compound  case  method  remark  IR intensity gain per cell, expressed as a single line of equal peak height [km/mol]
α-cristobalite SiO2(101) surface with 4.9 single silanol groups per nm²  gain peak (mostly the antisymmetric Si-O stretch of O bonded to two Si) in the infrared difference spectrum (after less before, reacting groups only, field normal to the surface, 20 cm-1 line width) of the step O-H* + SiMe3(OEt) → O-SiMe2(OEt)* + CH4, simulation cell of 1.6 nm²  r²SCAN+rVV10  not checked against measurements; the product may have lower forms  330